DFT results

Fe2RhCo2NiGa2 (P-4m2) was studied in DFT (r2SCAN), where its magnetization M equals 1.33 μB per atom. SbGaO2Se (P4mm) (ε_biax = -1.5% in the (001) plane) was studied in DFT (r2SCAN), where its E_onset (α = 10 μm⁻¹) equals 2.414 eV, its reflectance at 589 nm equals 30.22 %, its refractive index n (λ = 589 nm) equals 3.441, its 589 nm extinction coefficient equals 0.039, its refractive index n (λ = 193 nm) equals 1.836 and its 193 nm extinction coefficient equals 1.891. Within DFT-PBEsol, Sr2RuAgZn6 (C2/m) is found to have a density of states within about 0.2 eV of the Fermi energy of 0.480 states/eV per atom. Within vdW-DF2, Ga4NAs2Sb (R3m) (remark: doubtful: it includes the strain energy of another functional's geometry) is found to have an E_f of 0.04 eV/atom.